formula & space group & system & theory & remark & result & measured \\
\hline
simple cubic Ge(111) & Pm3̄m & 4.6 Å film & PBEsol & - & surface energy 0.79 J/m2 & Ge (Fd-3m): surface energy 1.1 J/m² ((111) face) \\
CoHf & - & (110) film, about 9 Å thick, with Al for the outermost Hf & PBEsol & - & magnetic moment 0.21 μB/atom & - \\
monoclinic NbTaO₅ & Cm & - & PBEsol & - & calculated band gap 1.99 eV & - \\
orthorhombic NiCu₂O₄ & Imma & - & PBEsol & doubtful: the cell and its end members may not have kept one structure & energy of mixing from Ni3O4 and Cu3O4 in the Fd-3m structure -72.89 meV/atom & - \\
NiSi & - & film, in (001) orientation,, about 11 Å thick & LDA & - & density of states within about 0.2 eV of the Fermi level 0.414 states/eV per atom & - \\
hexagonal MoNbS₄ & P6̄m2 & - & PBE+D3(BJ) & - & density of states within about 0.4 eV of the Fermi level 0.362 states/eV per atom & - \\
trigonal ordered AlP₀.₅As₀.₅(112̄0) & P3m1 & 5.9 Å film & PBEsol & - & ionization potential 5.59 eV & - \\
tetragonal ordered Sc₀.₇₅In₀.₂₅N & P4/mmm & neutral N vacancy (next to 6 Sc), 32-atom cell, from the pure elements & PBEsol & - & formation energy 3.88 eV & - \\
Si2GeSn & Cm & - & PBEsol & - & shortest distance between two atoms 2.454 Å & - \\
orthorhombic ordered Mg₀.₈Zn₀.₂O & Immm & - & LDA & - & calculated smallest direct gap 3.817 eV & - \\
cubic ordered Na₀.₇₅Li₀.₂₅I & P4̄3m & neutral Cu interstitial defect, 32-atom cell & PBE & - & largest shift of a host atom 0.138 Å & - \\
LaPd2Sb2 & P4/nmm & (100) surface, 9.3 Å film & AM05 & - & density of states within about 0.2 eV of the Fermi level 0.553 states/eV per atom & - \\
rhombohedral Al₃NO₃ & R3̄m & C-for-N substitution, 1 in 4 & r²SCAN & doubtful: it includes the strain energy of another functional's geometry & substitution energy 5.23 eV & - \\
monoclinic ZnSiPAs & Cc & - & PET-OMat-S (machine-learned potential) & - & shear modulus (Hill average) 48.57 GPa; Young's modulus (Hill average) 120.0 GPa; Poisson's ratio (Hill average) 0.235; longitudinal speed of sound in a polycrystal 5.925 km/s; transverse speed of sound in a polycrystal 3.486 km/s; elastic Debye temperature 418.9 K & - \\
trigonal Al₂YInN₄(112̄0) & P3m1 & 8.5 Å film & PBE & - & mean distance to the nearest neighbour 1.945 Å; distance between the film's outermost nuclei 7.397 Å; shortest distance between two atoms 1.810 Å & - \\
AlAs & - & film, in (110) orientation,, about 8 Å thick, with P for the outermost As & HSE06 & - & ionization potential 6.01 eV & - \\
trigonal ordered Mg₀.₂₅Zn₀.₇₅O & P3m1 & - & PBEsol & - & volume 11.9 Å³/atom & - \\
trigonal MoTaN₂ & P3̄m1 & Sn-for-Mo substitution (site 1 of 2), 1 in 8 & PBEsol & doubtful: it includes the strain energy of another functional's geometry & substitution energy 4.37 eV & - \\
orthorhombic Mo₂W(001) & Fmmm & 6.6 Å film & r²SCAN & - & density of states within about 0.2 eV of the Fermi level 0.850 states/eV per atom & - \\
PtPdSi2 & P21/m & - & PBEsol & - & volume 14.9 Å³/atom & - \\
monoclinic Cd₃ZnMg₂O₆ & Cm & - & PBEsol & - & shear modulus (Hill average) 26.96 GPa; Young's modulus (Hill average) 74.85 GPa; highest zone-centre vibration of the computed cell 566.0 cm⁻¹; energy of mixing from MgZn2O3 and MgCd2O3 in the P3m1 structure 7.477 meV/atom; Poisson's ratio (Hill average) 0.388; longitudinal speed of sound in a polycrystal 5.195 km/s & - \\
trigonal HfB₂ & P3̄m1 & neutral N interstitial defect, 54-atom cell, B-rich & PBEsol & - & formation energy 3.76 eV & - \\
rhombohedral MgSiTe₃ & R3m & - & rVV10 & - & density of states within about 0.4 eV of the Fermi level 0.548 states/eV per atom & - \\
HgZnS2 & P3m1 & - & PBE & - & lattice constant a 4.024 Å; lattice constant c 20.08 Å & - \\